DFT results

short-circuited Mo(110)/Hf₀.₅Zr₀.₅O₂(001)/Mo(110) capacitor with a polar Pca2_1 film, 8 cation planes thick, ordered alloy, bcc Mo strained to fit the film, abrupt single-domain model, polarization counted from cubic fluorite, with 1/6 O removed for each outermost cation at its top interface, polarized toward the top interface, at the interface that the polarization points toward
functional: r²SCAN+rVV10
remark: not checked against measurements; the film reconstructed here
areal density of Hf(film)–Mo(electrode) contacts: 15.1 per nm²
minimum d(Hf–Mo) across the interface (film Hf, electrode Mo): 2.78 Å
average contact length d_avg from hafnium in the film to molybdenum in the electrode: 3.29 Å